DFT results

Compound  Space group  Case  Method  Remark  Principal ¹⁸¹Ta hyperfine value (smallest in size) [MHz]  Principal ¹⁸¹Ta hyperfine value (middle in size) [MHz]  Principal ¹⁸¹Ta hyperfine value (largest in size) [MHz]
HfZrO₄ (hafnium zirconate)  Pc, no. 7  C_{O}-Ta_{Hf} associate, polar orthorhombic phase, Hf and Zr in alternate (001) planes, charge 0, spin 1/2, on the O site with 2 Hf and 1 Zr at a mean 2.11 Å, about C1 symmetry, nucleus: Ta with 1 C at 1.97 Å and 6 O at 2.04 to 2.26 Å, part of the defect, 1.97 Å from the atom with the most spin  hybrid DFT (HSE06)  transition-metal guests' couplings missed their lab check; this charge is never the stable one; much of the isotropic part may be the PAW potential's error; the PAW potential made test molecules' isotropic parts too large; the orbital term is left out, and may be large; the isotropic part lacks core polarization; in a test radical the isotropic part was over 25% off the all-electron value  -65.4  -66.9  -99.2
monoclinic zirconium(IV) oxide  P2₁/c, no. 14  Ta_{Zr}-Y_{Zr} associate, charge -1, spin 1/2, about C1 symmetry, nucleus: Ta with 7 O at 2.01 to 2.24 Å, part of the defect and with the most spin  hybrid DFT (HSE06)  transition-metal guests' couplings missed their lab check; much of the isotropic part may be the PAW potential's error; the PAW potential made test molecules' isotropic parts too large; the orbital term is left out, and may be large; the isotropic part lacks core polarization; in a test radical the isotropic part was over 25% off the all-electron value  -313  -435  -568